DFT results

Compound & Space group & Case & Functional & Result & observed \\
\hline
Au₅CuSn₆ & No. 164 & neutral Sn vacancy (site 1 of 3), 36-atom cell & GGA-PBEsol & mean outward shift of the defect site's first shell of neighbours -0.015 Å; largest shift of a host atom 0.094 Å & - \\
HgZn₃S₄(112̄0) surface & No. 156 & 5.8 Å film & HSE06@PBE & electron affinity 3.58 eV & - \\
Li₂HCl & No. 166 & - & GGA-PBEsol & calculated smallest direct gap 3.889 eV & - \\
FeNi₂ZnAl₂ & No. 6 & - & GGA-PBE & volume 12.0 Å³ per atom & - \\
SnSiO₄ & No. 5 & - & GGA-PBE & hole mass (harmonic mean over directions) 2.259 m_e & - \\
PbI₂ & No. 186 & atomically thin sheet, 4 layers & PBE+D3(BJ) & cleavage energy 0.20 J/m² & - \\
CdHgSSe(112̄0) surface & No. 160 & 8.6 Å film & HSE06 & electron affinity 4.42 eV & - \\
LiFe₆Si₂Ge₂ & No. 160 & - & GGA-PBEsol & density of states within about 0.4 eV of the Fermi level 0.726 states/eV per atom; spin polarisation near the Fermi level -58.20 %; largest spin moment on one atom 1.563 μB; energy of mixing from LiFe6Ge4 and LiFe6Si4 in the R-3m structure 7.652 meV/atom & - \\
Mg₃Zn₂CdTe₆ & No. 8 & - & PET-OMat-S (machine-learned potential) & transverse speed of sound in a polycrystal 1.805 km/s; elastic Debye temperature 187.4 K & - \\
HgZnS₂ & No. 160 & neutral Hg vacancy, 28-atom cell & r²SCAN & mean outward shift of the defect site's first shell of neighbours -0.229 Å; largest shift of a host atom 0.308 Å & - \\
Ag(111) surface & - & 11.7 Å film & PBE+D3 & calculated band gap 0.00 eV & bulk Ag (Fm-3m): band gap 0 eV (a metal, no gap) \\
Zn2SeTe & R3m & (11-20) surface, 4.2 Å film & HSE06@PBE & calculated band gap 3.21 eV & bulk ZnSe0.5Te0.5 (alloy, F-43m): band gap 2.3 eV \\